* TiNi2Al5 in P2/m, #10: DFT (LDA) mean atomic volume 13.6 Å^3/atom
* AlMo in C2/m, #12: SCAN+rVV10 mean atomic volume 15.1 Å^3/atom